Computed values

## Hf₃Nb₃C₄ (#156)
PBEsol results
enthalpy of formation: -0.61 eV/atom